Calculated properties

compound, space group, expt., method, formation energy [eV per atom]
vacancy-ordered double perovskite Rb₂TeCl₆, "Fm3̄m, No. 225", "formation enthalpy = -1237 kJ/mol (single crystal, 298 K)", r²SCAN, -1.5
ZrRbSbO₅, "Pnma, No. 62", -, r²SCAN, -2.4
LiPt2Ga4, P4/mmm, -, r²SCAN, -0.7
HfFe₃Ba₄O₁₂, "Cm, No. 8", -, HSE, -2.4
Mo₂MnO₄, "I4₁/amd, No. 141", -, r2SCAN+U+rVV10, -2.0
GaNiTa, "Cmcm, No. 63", -, r2SCAN+rVV10, -0.4
CrThAsO, "P4/nmm, No. 129", -, r²SCAN, -2.1
CoMnSc, "Imma, No. 74", -, r²SCAN, -0.2